First-principles data

## Ba2Cd (I4/mmm), (001) surface
r2SCAN+rVV10 results
WF: 2.6 eV

## Hf2CdCaO6 (R3, rhombohedral)
r2SCAN results
clamped-ion permittivity ε∞ computed with the r2SCAN functional: 3.99

## V2ZrCaO8 (I-4m2, tetragonal)
r2SCAN results
clamped-ion permittivity ε∞ computed with the r2SCAN functional: 4.39

## Al3Mn2Si2 (Cm, monoclinic), (001) surface plane
r2SCAN results
adsorption energy of intact N2 (r²SCAN): -1.65 eV

## Ta2Zr2C3 (R-3m, rhombohedral), rich: C
r2SCAN results
E_surf for the lowest-energy termination of the most easily formed face in the C-rich limit: 2.02 J m-2
work function Φ for the most stable facet and termination at the C-rich limit: 3.98 eV

## strontium cerate (SrCeO3) (Pnma, orthorhombic), (101) surface plane
r2SCAN results
surface formation energy: 0.9 J m-2

## NbCu16P15N32 (I-4, tetragonal)
HSE06 results
bandgap calculated with spin–orbit coupling (SOC): 2.86 eV
crystallographic density Dx: 5.36 g/cm^3
signed distance to the hull of all other phases (positive above): 23 meV atom⁻¹

## W7MnY16O48 (P1, triclinic)
r2SCAN results
bulk modulus K: 145 GPa

## RhAl15Y16O48 (P-1, triclinic)
r2SCAN0 results
net spin moment: 0.0 μB/atom

## Ag2BaO2 (I4_1/amd, tetragonal)
r2SCAN results
modulus of elasticity in shear: 21 GPa
Young's modulus of elasticity: 57 GPa

## ordered Mg0.75Zn0.25Te (I-42m, tetragonal)
G0W0 with spin-orbit coupling results
calculated energy band gap: 3.4 eV

## Ti3Y2O9 (Pnma, orthorhombic)
DD-r2SCANH with spin-orbit coupling results
offset of the lowest direct gap above the band gap computed with DD-r²SCANH: 0.03 eV

## Fe2Lu3Ge7 (Cmmm, orthorhombic)
r2SCAN results
crystallographic density Dx: 8.90 g/cm^3
signed distance to the hull of all other phases (positive above): 84 meV atom⁻¹
cohesive energy: 4.51 eV/atom
density of states at the Fermi level: 0.48 per eV per atom

## NbTiC2 (R-3m, rhombohedral)
r2SCAN results
V/N: 11 Å³/atom

## NiAs-type ScTe (P63/mmc), (10-10) surface
r2SCAN results
remark: on (10−10), with the saddle 0.11 eV below the gas
energy barrier for dissociating gaseous H2O on the surface (r²SCAN): 0.00 eV

## Hf2Te3 (R-3, rhombohedral)
r2SCAN+rVV10 results
calculated energy band gap: 0.0 eV

## Hf5Ge3B (P6_3/mcm, hexagonal), (10-10) surface plane
r2SCAN results
Ead of O using r²SCAN: -2.90 eV

## hexagonal La2O3 (P-3m1), (01-11) surface
r2SCAN results
electron affinity (semilocal DFT): 1.04 eV
semilocal ionization energy: 5.25 eV
measured: La2O3 (P-3m1): electron affinity = 1.9 eV

## half-Heusler CoNbSb, (110) surface plane
r2SCAN results
remark: on (110), with the saddle 0.54 eV below the gas
energy barrier for dissociating gaseous NH3 on the surface (r²SCAN): 0.00 eV

## InAlN2 (Pna21)
r2SCAN results
E_form: -0.9 eV/atom

## Sc2Pt3Si5 (Ibam), (101) surface
RPBE results
adsorption energy of atomic carbon at the GGA-RPBE level: 2.61 eV

## Ni3Fe7 (P4/mmm, tetragonal)
r2SCAN results
highest magnetic moment on any atom: 2.90 Bohr magnetons
magnetisation μ0M: 2.18 T
magnitude of the spin polarisation P at the Fermi energy: 59 %
energy by which FM order is favored over the best competing order: 25 meV per magnetic atom
measured: Fe0.7Ni0.3 (alloy): saturation moment per atom = 2.272 μB (2 K, mean moment, mainly bcc with minor fcc before annealing)

## KSrTa2O6 (P4/mmm), (101) surface
r2SCAN+rVV10 results
WF: 2.5 eV

## Sn4ZrO10 (P-1, triclinic), (112) surface plane
r2SCAN results
surface formation energy: 1.2 J m-2